| crystal | space group | case | functional | remark | result |
|---|---|---|---|---|---|
| α-quartz GeO2 | P3121 | Mg on Ge's site, charge +2, spin 2, about C1 symmetry, nucleus: O with 2 Ge at 1.75 to 1.76 Å, 5.56 Å from the atom with the most spin | DFT-HSE06 | a lower, rearranged state exists; the ground state is unsure | net p spin on the atom (in its PAW sphere) 0.024 electrons |
| non-crystalline Nb<sub>2</sub>O<sub>5</sub> | - | reaction Nb-O + HF → Nb-F + H-O of one molecule with one Nb-O bond, scission of a representative 1.9 Å bond, with 6 O around the attacked niobium and 3 Nb around the leaving oxygen, whose other bonds lie 106° and 131° from it | r2SCAN+rVV10 | a learned potential made the glass; the attacked bond doesn't fully break | zero-point correction to the transition-state energy (relative to the free gas and the empty glass) 0.01 eV; zero-point correction to the reaction energy (from the free gas and the empty glass) 0.12 eV |